[rev-vdW-DF2//r2SCAN+rVV10] H-covered Si(001)-2×1, strained by −1.5% in its plane, neutral Ge atom on Si's site, 2.29 nm² supercell (remark: r2SCAN+rVV10 missed its lab check): E(top layer) − E(layer 9) = 0.07 eV, E_seg(9→2), negative = favourable = -0.02 eV, segregation energy from layer 9 to layer 3 (between dimer rows), negative if favorable = -0.03 eV, E_seg(9→3), site below a dimer row, negative = favourable = 0.02 eV, layer-9-to-layer-4 segregation energy, inter-row position, negative values favour segregation = -0.04 eV, segregation energy from layer 9 to layer 4 (beneath a dimer row), negative if favorable = 0.04 eV
[RPBE//r2SCAN+rVV10] Cl-passivated Si(001)-(2×1), neutral C atom on Si's site, 2.36 nm² supercell (remark: r2SCAN+rVV10 missed its lab check): E(top layer) − E(layer 9) = 0.75 eV, E_seg(9→2), negative = favourable = -0.46 eV, segregation energy from layer 9 to layer 3 (between dimer rows), negative if favorable = 0.37 eV, E_seg(9→3), site below a dimer row, negative = favourable = -0.42 eV, layer-9-to-layer-4 segregation energy, inter-row position, negative values favour segregation = 0.25 eV, segregation energy from layer 9 to layer 4 (beneath a dimer row), negative if favorable = -0.37 eV